Calculated properties

When TlCrTe2 [R-3m] is calculated with r2SCAN+rVV10, the net moment is 0.77 μB per atom.
When scheelite strontium tungstate is calculated with DFT-HSE06, the net moment is 0.00 μB per atom.